DFT results

| compound | space group | method | result |
|---|---|---|---|
| Fe2Pt3Ag | P4/mmm | r²SCAN | rigidity modulus 61.2 GPa; modulus of elasticity in tension 166 GPa; Poisson's ratio ν 0.36; ρ 15.2 g/cm^3; inverse volume compressibility 191 GPa; universal anisotropy index A^U 0.62 |
| Sr2PdAu3Ge4 | P-4m2, no. 115 | r²SCAN | reflection dip wavelength λ_dip 410 nm; reflectance R(λ_dip) 37 % |
| Pu3O8 | Cmc21, no. 36 | r2SCAN+U | enthalpy of formation -2.77 eV/atom |
| MnCr2TeO8 | Cmmm, no. 65 | r2SCAN+U shifted to the HSE06 gap | zero-frequency electronic refractive index 2.34; electronic part of the relative permittivity (ε_el) 5.48; optical constant n at 589 nm 2.55; birefringence Δn at long wavelengths 0.171; refractive-index anisotropy at 589 nm 0.206; direct absorption onset at α = 1 μm⁻¹ 2.12 eV |
| NaPrCr2O8 | I-4m2, no. 119 | r2SCAN shifted to the HSE06 gap | n_⊥c (λ = 589 nm) 2.09; index of refraction along c at a wavelength of 589 nm 2.22 |
| Ti2CoGa2 | I41/amd, no. 141 | r²SCAN | occupation n_3d per Ti atom 2.9; occupied Ti 3d band center relative to the Fermi level -2.09 eV; occupation n_3d per Co atom 7.9; occupied Co 3d band center relative to the Fermi level -2.29 eV; occupation n_4s per Ga atom 1.1; occupied Ga 4s band center relative to the Fermi level -7.29 eV |
| BaAsF5 | P-1, no. 2 | r²SCAN | electron band mass 4.40 m₀ |
| CsSnIF2 | Pm, no. 6 | r2SCAN+rVV10 | hull distance 85 meV/atom; energy of cohesion 3.61 eV/atom; ρ 4.33 g/cm^3; formation enthalpy with spin-orbit coupling -2.105 eV/atom |
| CeBr3Cl | Imma, no. 74 | r2SCAN+rVV10 | hull distance 78 meV/atom; energy of cohesion 3.85 eV/atom; ρ 4.12 g/cm^3 |
| Sr2Mn3O8 | C2/m, no. 12 | r2SCAN+U | electron DOS effective mass 6.2 m₀; CB effective density of states at 300 K 3.9e+20 cm⁻³; energy separation to the next conduction band of the same spin 0.12 eV; hole effective mass m_h* 3.8 m₀; DOS effective mass m*_DOS (holes) 5.5 m₀; effective density of states in the valence band at 300 K 3.2e+20 cm⁻³ |
| Ca3CuON2 | P4/mmm, no. 123 | r²SCAN | enthalpy of formation -1.42 eV/atom |
| Sc2Rh4Ir2C | I4/mmm, no. 139 | r²SCAN | compression modulus 241 GPa |